Simulation summary

amorphous Ga40O60, holes trapped by the film itself, site-averaged by DFT (r2SCAN) (remark: the same calculation in HSE06 failed its lab check; a learned potential made the glass) → charge-state transition level (2+/+) referenced to the VBM 0.23 eV, charge-state transition level (+/0) referenced to the VBM 0.11 eV, charge-state transition level (2+/0) referenced to the VBM 0.17 eV
amorphous Al50N50, Sn-on-Al substitution, site-averaged by DFT (r2SCAN) (remark: the same calculation in HSE06 failed its lab check in oxides; a learned potential made the glass) → charge-state transition level (+/0) referenced to the VBM 1.65 eV, acceptor ionization energy (0/−) 1.39 eV, charge-state transition level (+/−) referenced to the VBM 1.52 eV
O-In-Ga-Zn glass (14.3 at.% In, 14.3 at.% Ga and 14.3 at.% Zn, balance O), Re dopant on an In site (ReIn), avg. over sites by hybrid DFT (HSE06) (remark: this method failed its lab check; a learned potential made the glass; only 3 of 6 sites gave a value) → charge-state transition level (+/0) referenced to the VBM 3.14 eV, donor ionization energy (+/0) -0.39 eV, charge-state transition level (2+/0) referenced to the VBM 2.93 eV, charge-state transition level (2+/0) under the CBM -0.18 eV
amorphous Ta28.57O71.43, Re-on-Ta substitution, site-averaged by DFT (r2SCAN) (remark: the same calculation in HSE06 failed its lab check; a learned potential made the glass) → charge-state transition level (2+/+) referenced to the VBM 1.85 eV, charge-state transition level (+/0) referenced to the VBM 2.29 eV, acceptor ionization energy (0/−) 2.95 eV, charge-state transition level (−/2−) referenced to the VBM 3.54 eV, charge-state transition level (2+/0) referenced to the VBM 2.07 eV